Calculated properties

amorphous InGaZnO4, O atom (bonded to 1 In, 1 Ga and 1 Zn; 3.46 Å from the defect) at an O vacancy (charge 0; the missing O was bonded to 2 In, 1 Ga and 1 Zn; nearest metals In at 1.9 Å, Zn at 2.0 Å, Ga at 2.0 Å, In at 2.1 Å and Zn at 3.3 Å) by HSE06 on r2SCAN geometries (remark: such values missed their lab check; a learned potential made the glass) => quadrupole coupling C_Q of ¹⁷O 4.90 MHz